Simulation summary

DFT-r2SCAN predicts that orthorhombic Sn5C4O (space group #71) (-1.5% (001) biaxial strain) has a distance from C to its farthest first-shell neighbor of 2.524 angstrom and a strain perpendicular to the (001) plane of 1.015 %. HSE06+D3 predicts that thiourea (CH4N2S) (space group #62) has a distance from C to its farthest first-shell neighbor of 1.328 angstrom. DFT-r2SCAN predicts that Cr2C (space group Fddd) (-1.5% biaxial strain in the (001) plane) has a distance from C to its farthest first-shell neighbor of 2.153 angstrom and a strain perpendicular to the (001) plane of 1.103 %. HSE06+D3 predicts that triclinic C4H5F3O3 (space group #2) (P = 4.5 GPa) has a distance from C to its farthest first-shell neighbor of 1.527 angstrom and a change in cell volume of -16.36 %. HSE06+D3 predicts that triclinic C10H6Se2 (space group #2) (+2% (001) biaxial strain) has a distance from C to its farthest first-shell neighbor of 1.437 angstrom. r2SCAN+D3(BJ) predicts that C3H6N2S (space group P21/c) (at 1 GPa) has a distance from C to its farthest first-shell neighbor of 1.343 angstrom. HSE06+D3 gives orthorhombic C5H3I2N (space group #42) (-0.75% uniaxial strain parallel to [100]) a distance from C to its farthest first-shell neighbor of 1.386 angstrom and an average transverse strain of 0.044 %. DFT-PBEsol gives orthorhombic Mn2C (space group #58) (+0.8% uniaxial strain parallel to [010]) a distance from C to its farthest first-shell neighbor of 1.936 angstrom and an average transverse strain of -0.218 %. DFT-r2SCAN gives monoclinic carbon (C) (space group #12) (+0.5% uniaxial strain parallel to [100]) a distance from C to its farthest first-shell neighbor of 1.591 angstrom and an average transverse strain of -0.028 %. r2SCAN+D3(BJ) gives orthorhombic C3H5N3O8 (space group #36) a distance from C to its farthest first-shell neighbor of 1.087 angstrom. HSE06+D3 predicts that C20H14S2 (space group P21/c) (at 4 GPa) has a distance from C to its farthest first-shell neighbor of 1.475 angstrom and a change in cell volume of -17.42 %. r2SCAN+D3(BJ) predicts that triclinic C3H6N8 (space group #2) (P = 1 GPa) has a distance from C to its farthest first-shell neighbor of 1.387 angstrom and a change in cell volume of -4.069 %. DFT-r2SCAN predicts that orthorhombic ordered Hf2.5Zr0.5CP (space group #38) (-1.5% (100) biaxial strain) has a distance from C to its farthest first-shell neighbor of 2.290 angstrom and a strain perpendicular to the (100) plane of 1.028 %. HSE06+D3 gives C6H16O4P2 (space group P-1) (at 8 GPa) a distance from C to its farthest first-shell neighbor of 1.093 angstrom and a change in cell volume of -22.49 %. DFT-r2SCAN predicts that Mo2Cr2C3 (space group C2/m) (+0.75% uniaxial strain along [010]) has a distance from C to its farthest first-shell neighbor of 2.188 angstrom and an average transverse strain of -0.200 %. r2SCAN+D3(BJ) gives C12H16CdN2O8 (space group C2/m) (at 1.5 GPa) a distance from C to its farthest first-shell neighbor of 1.492 angstrom and a change in cell volume of -6.734 %. r2SCAN+D3(BJ) predicts that C10H8Cl2CuI2N2 (space group P-1) (+1% uniaxial strain along [100]) has a distance from C to its farthest first-shell neighbor of 1.388 angstrom and an average transverse strain of -0.208 %. r2SCAN+D3(BJ) gives triclinic C9H5N (space group #2) (P = 0.5 GPa) a distance from C to its farthest first-shell neighbor of 1.408 angstrom and a change in cell volume of -4.282 %. r2SCAN+D3(BJ) gives monoclinic C28H20N2O2S2 (space group #14) (P = 1 GPa) a distance from C to its farthest first-shell neighbor of 1.509 angstrom and a change in cell volume of -6.022 %. HSE06+D3 predicts that C2H8N2 (space group P21/c) (at 2 GPa) has a distance from C to its farthest first-shell neighbor of 1.093 angstrom and a change in cell volume of -10.65 %. r2SCAN+D3(BJ) predicts that C4H4N8O2 (space group P21/c) (at 1.5 GPa) has a distance from C to its farthest first-shell neighbor of 1.414 angstrom and a change in cell volume of -6.759 %. DFT-r2SCAN predicts that orthorhombic W2Si3C5 (space group #44) (-1.5% uniaxial strain parallel to [010]) has a distance from C to its farthest first-shell neighbor of 2.164 angstrom and an average transverse strain of 0.425 %. r2SCAN+D3(BJ) predicts that monoclinic C4S6 (space group #14) (P = 1.5 GPa) has a distance from C to its farthest first-shell neighbor of 1.757 angstrom and a change in cell volume of -8.408 %. HSE06+D3 gives C7H5NO5 (space group P-1) (+0.8% biaxial strain in the (100) plane) a distance from C to its farthest first-shell neighbor of 1.463 angstrom and a strain perpendicular to the (100) plane of -0.887 %.